SevenNet-l3i5 (machine-learned potential) gives antiperovskite La3InO (Pm-3m) (+2.25% uniaxial strain along [110], other dimensions held) (remark: without LO-TO splitting) a highest phonon wavenumber at q = 0 (without LO–TO splitting) of 259 cm-1.
PBEsol predicts that ordered Hg$_{0.2}$Mg$_{0.8}$Se$_{0.8}$Te$_{0.2}$ (Imm2) (remark: without LO-TO splitting) has a highest phonon wavenumber at q = 0 (without LO–TO splitting) of 306 cm-1.
PBEsol gives GaAl2BP4 (R3m) (+2.4% biaxial strain in the (0001) plane) (remark: without LO-TO splitting) a highest phonon wavenumber at q = 0 (without LO–TO splitting) of 718 cm-1.
PBEsol gives CsYS$_{2}$ (P6$_{3}$/mmc) (remark: without LO-TO splitting) a highest phonon wavenumber at q = 0 (without LO–TO splitting) of 303 cm-1.